Simulation summary

With DFT-r2SCAN, we obtain for LiPrSn [P6_3mc, hexagonal] a mean phonon frequency of 169 cm-1, a Debye temperature of the mean phonon frequency of 324 K, a widest phonon gap of 155 cm-1, a zero point energy of 31.4 meV/atom and an isochoric specific heat at 298 K of 0.260 J/(g K).

Calculations on Mo2S2SeTe [P3m1, trigonal] with r2SCAN+rVV10 yield a mean phonon frequency (Mo) of 225 cm-1, a mean phonon frequency (Te) of 147 cm-1, a mean phonon frequency (Se) of 192 cm-1 and a mean phonon frequency (S) of 303 cm-1.

With r2SCAN+U, we obtain for Ba2GdMoO6 [C2/m, monoclinic] a mean phonon frequency (Ba) of 93 cm-1, a mean phonon frequency (Gd) of 148 cm-1, a mean phonon frequency (Mo) of 254 cm-1 and a mean phonon frequency (O) of 351 cm-1.

Calculations on Br2Cl2CuRb2 [Cmce, orthorhombic] with r2SCAN+rVV10 yield a mean phonon frequency (Rb) of 73 cm-1, a mean phonon frequency (Cu) of 144 cm-1, a mean phonon frequency (Br) of 87 cm-1 and a mean phonon frequency (Cl) of 165 cm-1.

Calculations on CCdTi2 MAX phase with DFT-r2SCAN yield a mean phonon frequency (Ti) of 269 cm-1, a mean phonon frequency (Cd) of 96 cm-1 and a mean phonon frequency (C) of 585 cm-1.

Calculations on Y6N5 [C2/m] with DFT-r2SCAN yield a mean phonon frequency (Y) of 180 cm-1 and a mean phonon frequency (N) of 394 cm-1.

With DFT-r2SCAN, we obtain for Ag2BeSe4Si [I-4, tetragonal] a mean phonon frequency (Ag) of 73 cm-1, a mean phonon frequency (Be) of 435 cm-1, a mean phonon frequency (Si) of 356 cm-1 and a mean phonon frequency (Se) of 154 cm-1.

Calculations on Nb4VS8 [P63/mmc] with DFT-r2SCAN yield a mean phonon frequency (Nb) of 212 cm-1, a mean phonon frequency (V) of 226 cm-1 and a mean phonon frequency (S) of 302 cm-1.

Calculations on Ba5Au2O8 [I4/mmm] with DFT-r2SCAN yield a mean phonon frequency (Ba) of 101 cm-1, a mean phonon frequency (Au) of 140 cm-1 and a mean phonon frequency (O) of 353 cm-1.

With DFT-r2SCAN, we obtain for Fe2VSn [Fm-3m] a mean phonon frequency (Fe) of 203 cm-1, a mean phonon frequency (V) of 201 cm-1 and a mean phonon frequency (Sn) of 160 cm-1.

Calculations on AlInTe4Zn [I-4, tetragonal] with r2SCAN+rVV10 yield a mean phonon frequency (Zn) of 135 cm-1, a mean phonon frequency (In) of 118 cm-1, a mean phonon frequency (Al) of 280 cm-1 and a mean phonon frequency (Te) of 105 cm-1.

Calculations on NiGeO3 [R-3] with r2SCAN+U yield a mean phonon frequency (Ni) of 227 cm-1, a mean phonon frequency (Ge) of 286 cm-1 and a mean phonon frequency (O) of 504 cm-1.

Calculations on tantalum dioxide [I4_1/a, tetragonal] with DFT-r2SCAN yield a mean phonon frequency (Ta) of 175 cm-1 and a mean phonon frequency (O) of 442 cm-1.

With r2SCAN+rVV10, we obtain for S3Sn2Tl2 [C2/c, monoclinic] a mean phonon frequency (Tl) of 47 cm-1, a mean phonon frequency (Sn) of 93 cm-1 and a mean phonon frequency (S) of 197 cm-1.

With DFT-r2SCAN, we obtain for NaNd2OsO6 [P21/c] a mean phonon frequency (Na) of 262 cm-1, a mean phonon frequency (Nd) of 131 cm-1, a mean phonon frequency (Os) of 192 cm-1 and a mean phonon frequency (O) of 417 cm-1.

With r2SCAN+rVV10, we obtain for C9H7NO4Zn [C2/c] a mean phonon frequency (N) of 766 cm-1, a mean phonon frequency (H) of 1644 cm-1, a mean phonon frequency (Zn) of 172 cm-1, a mean phonon frequency (C) of 890 cm-1 and a mean phonon frequency (O) of 510 cm-1.

With DFT-r2SCAN, we obtain for ordered Hg0.25Cd0.75O [Pmn2_1, orthorhombic] a mean phonon frequency of 240 cm-1, a Debye temperature of the mean phonon frequency of 461 K, a widest phonon gap of 93 cm-1, a zero point energy of 44.7 meV/atom and an isochoric specific heat at 298 K of 0.286 J/(g K).

Calculations on AgInTe2 [P-4m2] with r2SCAN+rVV10 yield a mean phonon frequency (Ag) of 80 cm-1, a mean phonon frequency (In) of 113 cm-1 and a mean phonon frequency (Te) of 107 cm-1.

Calculations on iron mononitride [F-43m, cubic] with DFT-r2SCAN yield a mean phonon frequency of 369 cm-1, a Debye temperature of the mean phonon frequency of 707 K, a widest phonon gap of 161 cm-1, a zero point energy of 68.5 meV/atom and an isochoric specific heat at 298 K of 0.537 J/(g K).

With DFT-r2SCAN, we obtain for Na2NbO4Rb [I-42m, tetragonal] a mean phonon frequency (Rb) of 91 cm-1, a mean phonon frequency (Na) of 193 cm-1, a mean phonon frequency (Nb) of 269 cm-1 and a mean phonon frequency (O) of 395 cm-1.

Calculations on Mg3NiO4 [Pm-3m, cubic] with r2SCAN+U yield a mean phonon frequency (Mg) of 348 cm-1, a mean phonon frequency (Ni) of 232 cm-1 and a mean phonon frequency (O) of 443 cm-1.

Calculations on AgCu2PS4 [I-42m, tetragonal] with DFT-r2SCAN yield a mean phonon frequency (Ag) of 71 cm-1, a mean phonon frequency (Cu) of 110 cm-1, a mean phonon frequency (P) of 373 cm-1 and a mean phonon frequency (S) of 268 cm-1.

With r2SCAN+U, we obtain for As2HfMnO8 [I-4m2, tetragonal] a mean phonon frequency (Mn) of 190 cm-1, a mean phonon frequency (Hf) of 157 cm-1, a mean phonon frequency (As) of 341 cm-1 and a mean phonon frequency (O) of 467 cm-1.

With DFT-r2SCAN, we obtain for TiRuSi [Pnma] a mean phonon frequency (Ti) of 201 cm-1, a mean phonon frequency (Ru) of 190 cm-1 and a mean phonon frequency (Si) of 350 cm-1.